Computed values

Cr3MoSe8 (space group Pm); r2SCAN+rVV10; compression modulus: 40 GPa
orthorhombic NaCa4(BO3)3 (space group Ama2, orthorhombic); r²SCAN; compression modulus: 98 GPa
tetragonal SrRhSn (space group P4/nmm, tetragonal); r2SCAN+rVV10; compression modulus: 57 GPa
florenskyite (TiFeP); r²SCAN; compression modulus: 168 GPa
C14 PuOs2; r²SCAN; compression modulus: 220 GPa
monoclinic Ca2MnSbO6 (space group P2_1/m, monoclinic); r2SCAN+U; compression modulus: 152 GPa
CsC8 (space group P6/mmm); r²SCAN; compression modulus: 102 GPa
orthorhombic Ca2PtCuAl4 (space group Amm2, orthorhombic); r²SCAN; compression modulus: 64 GPa
monoclinic Ge2ON2 (space group Cc, monoclinic); r²SCAN; compression modulus: 107 GPa
monoclinic Ba2SrCaS4 (space group P2/m, monoclinic); r2SCAN+rVV10; compression modulus: 52 GPa
rhombohedral Ti2Sn(PO4)3 (space group R-3c, rhombohedral); r2SCAN+U; compression modulus: 134 GPa
tetragonal ordered IrGa0.25Al0.75 (space group P4/mmm, tetragonal); r²SCAN; compression modulus: 251 GPa
monoclinic LuRu3O9 (space group P2_1/m, monoclinic); r²SCAN; compression modulus: 163 GPa
orthorhombic MgRhCuAu (space group Pmmm, orthorhombic); r²SCAN; compression modulus: 145 GPa
triclinic MnSb2F12 (space group P-1, triclinic); r2SCAN+U+rVV10; compression modulus: 21 GPa
tetragonal Ca4PdPt3 (space group P4/mmm, tetragonal); r²SCAN; compression modulus: 75 GPa